When the reaction O-Si(NMe2)3* + NH3 → O-Si(NH2)(NMe2)2* + HNMe2 (co-reactant's ligand exchange; following O-H* + Si(NMe2)4 → O-Si(NMe2)3* + HNMe2; the grafted Si is bonded to one O of the surface) on α-cristobalite SiO2(101) at a hydroxyl coverage of 4.9 nm⁻² (one OH per silanol Si) (1.63 nm² cell) is calculated with RPBE//r²SCAN+rVV10 (remark: r2SCAN+rVV10 missed its lab check on barriers; a higher saddle may lie on the way), the energy barrier relative to the adsorbed reactants is 1.81 eV, the ΔE‡ relative to separated reactants is 1.49 eV and the reverse activation energy relative to the adsorbed products is 1.99 eV.